DFT results

According to PET-OMAD-S+D3(BJ) (machine-learned potential), Al1 As2 Ga7 Sb6 (space group Pm, monoclinic) has a frequency of the lowest Γ-point optical mode (negative values denote imaginary frequencies) of 38.18 cm^-1.
According to MACE-MPA-0 (machine-learned potential), Ba3 Bi2 (space group R-3c, rhombohedral) has a frequency of the lowest Γ-point optical mode (negative values denote imaginary frequencies) of 33.99 cm^-1.
According to PET-MAD-S 1.6 (machine-learned potential), Rh1 Ta1 (space group Pnma, orthorhombic) has a frequency of the lowest Γ-point optical mode (negative values denote imaginary frequencies) of -30.37 cm^-1.
At the DFT-r2SCAN level, PbFCl-type CaFCl (+1.2% biaxial strain in the (001) plane) shows a frequency of the lowest Γ-point optical mode (negative values denote imaginary frequencies) of 136.4 cm^-1.
According to DFT-r2SCAN, Be1 Ni2 Si1 (space group P4/mmm, tetragonal) has a frequency of the lowest Γ-point optical mode (negative values denote imaginary frequencies) of 160.0 cm^-1.
At the SevenNet-0 (machine-learned potential) level, Rh3CuAl4 (space group P4/mmm) shows a frequency of the lowest Γ-point optical mode (negative values denote imaginary frequencies) of 63.83 cm^-1.
At the DFT-PBEsol level, Ge4 S1 Se2 Te1 (space group P4mm, tetragonal) shows a frequency of the lowest Γ-point optical mode (negative values denote imaginary frequencies) of -104.8 cm^-1.
At the SevenNet-0 (machine-learned potential) level, ordered Cs2.5K0.5As (space group P-6m2, hexagonal) shows a frequency of the lowest Γ-point optical mode (negative values denote imaginary frequencies) of 25.37 cm^-1.
At the DFT (LDA) level, GePbC (space group I41md) shows a frequency of the lowest Γ-point optical mode (negative values denote imaginary frequencies) of -70.74 cm^-1.
At the rVV10 level, C8H10 (space group Pbca, orthorhombic) shows a frequency of the lowest Γ-point optical mode (negative values denote imaginary frequencies) of 15.07 cm^-1.
At the SOGGA level, Bi1 Ca1 Cu1 (space group P6_3mc, hexagonal) shows a frequency of the lowest Γ-point optical mode (negative values denote imaginary frequencies) of 72.11 cm^-1.
According to DFT-PBEsol, CdMgSeTe (space group R3m) has a frequency of the lowest Γ-point optical mode (negative values denote imaginary frequencies) of 37.81 cm^-1.
At the Stillinger-Weber (force field) level, Cd3HgSe2Te2 (space group Amm2) shows a frequency of the lowest Γ-point optical mode (negative values denote imaginary frequencies) of 54.16 cm^-1.
According to DFT-PBEsol, MgTiAg4 (space group Cmmm) has a frequency of the lowest Γ-point optical mode (negative values denote imaginary frequencies) of 18.11 cm^-1.
At the DFT-PBEsol level, AgNi3Al4 (space group P4/mmm) shows a frequency of the lowest Γ-point optical mode (negative values denote imaginary frequencies) of 105.4 cm^-1.
At the PET-MAD-S 1.6+D3(BJ) (machine-learned potential) level, Ag1 Al1 Mo2 O8 (space group P-3m1, trigonal) shows a frequency of the lowest Γ-point optical mode (negative values denote imaginary frequencies) of -57.20 cm^-1.
According to PET-OMat-S (machine-learned potential), Hf1 Mo4 Ta3 (space group P4/mmm, tetragonal) has a frequency of the lowest Γ-point optical mode (negative values denote imaginary frequencies) of 92.23 cm^-1.
According to PET-OMat-S (machine-learned potential), Bi1 S1 Se1 Sr1 (space group R3m, rhombohedral) has a frequency of the lowest Γ-point optical mode (negative values denote imaginary frequencies) of 60.91 cm^-1.
According to DFT-PBEsol, Lu3 Ni2 Pd1 (space group P4/mmm, tetragonal) has a frequency of the lowest Γ-point optical mode (negative values denote imaginary frequencies) of 55.77 cm^-1.
According to DFT-HSE06, Co1 Ir1 Rh1 V1 (space group Pmmm, orthorhombic) has a frequency of the lowest Γ-point optical mode (negative values denote imaginary frequencies) of 132.6 cm^-1.
According to DFT-r2SCAN, Ni5 Rh3 (space group I-4m2, tetragonal) (remark: doubtful) has a frequency of the lowest Γ-point optical mode (negative values denote imaginary frequencies) of 130.3 cm^-1.
At the DFT-PBEsol level, Al1 Pt2 Sc2 (space group Immm, orthorhombic) shows a frequency of the lowest Γ-point optical mode (negative values denote imaginary frequencies) of 86.42 cm^-1.
At the MACE-MPA-0 (machine-learned potential) level, Sc3Ru2Pt (space group P4/mmm) shows a frequency of the lowest Γ-point optical mode (negative values denote imaginary frequencies) of 84.92 cm^-1.
According to PET-OMat-S (machine-learned potential), Mo2 Nb3 Ti2 (space group R-3m, rhombohedral) has a frequency of the lowest Γ-point optical mode (negative values denote imaginary frequencies) of 118.7 cm^-1.
According to SevenNet-l3i5 (machine-learned potential), Ca4RhSn3 (space group Pmm2) has a frequency of the lowest Γ-point optical mode (negative values denote imaginary frequencies) of 32.49 cm^-1.
According to PET-OMAD-S (machine-learned potential), As2 Bi2 Hf3 Zr1 (space group P3m1, trigonal) has a frequency of the lowest Γ-point optical mode (negative values denote imaginary frequencies) of 67.46 cm^-1.
At the PET-MAD-S 1.6+D3(BJ) (machine-learned potential) level, Pt1 S6 Sn1 Zr1 (space group P3m1, trigonal) shows a frequency of the lowest Γ-point optical mode (negative values denote imaginary frequencies) of 28.03 cm^-1.
At the MACE-MPA-0 (machine-learned potential) level, Ge4 Ni2 Ru5 (space group P3m1, trigonal) shows a frequency of the lowest Γ-point optical mode (negative values denote imaginary frequencies) of 46.17 cm^-1.
At the DFT-PBEsol level, HfAu4 (space group I4/m) shows a frequency of the lowest Γ-point optical mode (negative values denote imaginary frequencies) of 77.87 cm^-1.
At the DFT-PBEsol level, Rh7 Zn1 (space group Fm-3m, cubic) shows a frequency of the lowest Γ-point optical mode (negative values denote imaginary frequencies) of 115.9 cm^-1.
According to DFT-PBEsol, Hg2 Mg1 Te4 Zn1 (space group I-4, tetragonal) has a frequency of the lowest Γ-point optical mode (negative values denote imaginary frequencies) of 26.25 cm^-1.
According to MACE-MPA-0 (machine-learned potential), Ni3Te4 (space group R-3m) has a frequency of the lowest Γ-point optical mode (negative values denote imaginary frequencies) of 40.45 cm^-1.